hydroxylated α-quartz SiO2(10-10) with 7.6 vicinal silanol groups per nm², surface O atom (bonded to H, and to O of the adsorbate; accepting an H bond from O, donating an H bond to O; 0.5 Å above the adsorbate-free surface's top heavy atom) beside reacted atomic O (turned into HO2 (with OH from the slab, on Si)), adsorbate coverage of 0.76 per nm²
functional: r2SCAN ΔSCF on r2SCAN+rVV10 geometries
remark: its lab check passed, but had no case like this; other products may be lower
initial-state term of ΔEB(O 1s) relative to the substrate line: 1.59 eV